[LDA] Pd₂W (#139): density of states N(E) averaged over approximately EF ± 0.4 eV = 0.735 states/eV per atom
[OFR2] PtPdSi (Pm), As substituting for Si (site 3 of 3), 1 in 12: density of states N(E) averaged over approximately EF ± 0.4 eV = 0.190 states/eV per atom
[r2SCAN] Ti3FePd12 (P-6m2), neutral Pd vacancy (next to 2 Fe, 8 Pd and 2 Ti), 48-atom cell (remark: doubtful: the average over energy may be far from the value at the Fermi level itself, and can even change the other way): density of states N(E) averaged over approximately EF ± 0.4 eV = 0.422 states/eV per atom, near-EF spin polarization = -19.30 %
[r²SCAN+rVV10] Mn₁₁Si₅ (#221), substitutional As on the Si site (site 1 of 3), 1/10 substitution (remark: doubtful): density of states N(E) averaged over approximately EF ± 0.4 eV = 0.570 states/eV per atom, near-EF spin polarization = 32.64 %, net μ_spin per cell = 10.9 μ_B, max. atomic spin moment ms = 2.810 μ_B
[HSE06] Al₃Zn₄AgY₂ (#21) (remark: doubtful): density of states N(E) averaged over approximately EF ± 0.4 eV = 0.310 states/eV per atom
[TPSS] Zn₃Cu₂Ta (#123): density of states N(E) averaged over approximately EF ± 0.4 eV = 0.341 states/eV per atom
[SOGGA] Zn₃YMg₃ (#176), neutral vacant Y site, 28 atoms per supercell: density of states N(E) averaged over approximately EF ± 0.4 eV = 0.452 states/eV per atom
[PBEsol] Rh₇Cr (#225), neutral vacant Cr site, 32 atoms per supercell: density of states N(E) averaged over approximately EF ± 0.4 eV = 1.138 states/eV per atom, near-EF spin polarization = 11.83 %, max. atomic spin moment ms = 1.911 μ_B
[HSE06] ScZnIn (P63mc), neutral Zn interstitial, 36-atom cell: density of states N(E) averaged over approximately EF ± 0.4 eV = 0.271 states/eV per atom
[HSE06] Zn₂Ag₅Ca₂ (#123), substitutional Au on the Zn site, 1/8 substitution: density of states N(E) averaged over approximately EF ± 0.4 eV = 0.336 states/eV per atom
[LDA] AlIn₂MgSr (#119), neutral vacant Al site, 25 atoms per supercell: density of states N(E) averaged over approximately EF ± 0.4 eV = 0.405 states/eV per atom
[r2SCAN] VCo5Zn2 (I4/mmm), neutral Zn vacancy, 32-atom cell (remark: doubtful): density of states N(E) averaged over approximately EF ± 0.4 eV = 0.678 states/eV per atom, near-EF spin polarization = -60.33 %, net μ_spin per cell = 23.15 μ_B, max. atomic spin moment ms = 1.584 μ_B